First-principles data

Within PET-MAD-S 1.6 (machine-learned potential), TaSiCSn [P3m1] is found to have a lowest optical phonon frequency at Γ (imaginary shown as negative) of -36.26 cm⁻¹.